DFT results

reaction Ru(cymene)(chd)* → Ru(cymene)* + chd* on Ru(0001) precovered with 5.0 H per nm², 1.59 nm² cell, chd: 1,3-cyclohexadiene, cymene: p-cymene
functional: RPBE//rev-vdW-DF2
remark: the search may have missed a lower arrangement of the layer; the path may rise further; only an estimate, as no saddle converged; the reactant is unbound in this method, so this means little
activation barrier from the adsorbed reactant: 1.03 eV

splitting of surface-bound MoO((CH$_{3}$)$_{3}$CN) into surface-bound MoO and (CH$_{3}$)$_{3}$CN fragments on the (111) face of molybdenum
functional: optB88-vdW//rev-vdW-DF2
remark: the same calculation in rev-vdW-DF2 missed its lab check
activation barrier from the adsorbed reactant: 1.18 eV

CH* → C* + H* on Rh(211)
functional: optB88-vdW//rev-vdW-DF2
remark: the same calculation in rev-vdW-DF2 missed its lab check
activation barrier from the adsorbed reactant: 0.81 eV

the reaction CNH2* → NH2* + C* on Si-terminated C54-TiSi2(111)
functional: rev-vdW-DF2
remark: this method missed its lab check
activation barrier from the adsorbed reactant: 0.53 eV

reaction cyclo[CH2CH2CHCHCH]* → CpH* + H* on Ni/Si-terminated NiSi(010) (axes b < a < c)
functional: optB88-vdW//rev-vdW-DF2
remark: the same calculation in rev-vdW-DF2 missed its lab check
activation barrier from the adsorbed reactant: 0.48 eV

reaction TiCpCl3* → Ti(cyclo[CCHCHCHCH])Cl3* + H* on Al-terminated γ-TiAl(110)
functional: RPBE//rev-vdW-DF2
remark: may include the slab's own magnetism
activation barrier from the adsorbed reactant: 1.73 eV
energy of the transition state relative to the gas-phase reactant: 1.52 eV

the reaction ring-C6* → chain-C6* on Si-terminated PtSi(011) (axes b < a < c), chain-C6: a chain of bare carbon atoms, ring-C6: a ring of bare carbon atoms
functional: RPBE//rev-vdW-DF2
remark: the surface itself rearranges
activation barrier from the adsorbed reactant: 0.46 eV

the reaction TiBr2* → TiBr* + Br* on Si-terminated TiSi(210) (axes b < c < a)
functional: RPBE//rev-vdW-DF2
remark: the saddle has no imaginary mode on a rigid slab; the top lies below the separated reactants or products
activation barrier from the adsorbed reactant: 0.95 eV

cleavage of hydrogen from surface-bound CoH(PF$_{3}$)$_{3}$, with Co(PF$_{3}$)$_{3}$ and H both staying adsorbed, on CoSi$_{2}$(111) terminated by silicon
functional: optB88-vdW//rev-vdW-DF2
remark: the same calculation in rev-vdW-DF2 missed its lab check
activation barrier from the adsorbed reactant: 0.36 eV

dissociation of SiF$_{2}$I* into SiF$_{2}$* and I* on Si-terminated hexagonal MoSi$_{2}$(10$\bar{1}$1)
functional: rev-vdW-DF2
remark: this method missed its lab check; the surface itself rearranges
activation barrier from the adsorbed reactant: 0.33 eV

adsorbed-state dissociation Al(CH₃CH(CH₂)CH₃)Cl₂* → AlCl₂* + CH₃CH(CH₂)CH₃* on IrAl(110) terminated by both Al and Ir
functional: optB88-vdW//rev-vdW-DF2
remark: the same calculation in rev-vdW-DF2 missed its lab check; an earlier saddle may be higher
activation barrier from the adsorbed reactant: 0.16 eV
energy of the transition state relative to the gas-phase reactant: -2.04 eV

(CH$_{3}$)$_{3}$CN(ads) → CH$_{3}$C(CH$_{3}$)N(ads) + CH$_{3}$(ads) on ε-TaN(10$\bar{1}$1) (N termination)
functional: rev-vdW-DF2
remark: this method missed its lab check
activation barrier from the adsorbed reactant: 1.09 eV